{"compound": "vacancy-ordered double perovskite Cs2HfBr6", "space_group": "Fm-3m", "system": "started as Fm-3m", "method": "r²SCAN+D3(BJ)", "volume [Å³ per atom]": 35}
{"compound": "anatase TiO2", "system": "-0.8% biaxial strain in the (001) plane", "method": "DFT (PBEsol)", "calculated band gap [eV]": 2.2, "observed": "unstrained TiO2 (anatase, I41/amd): band gap = 3.2 eV (bulk)"}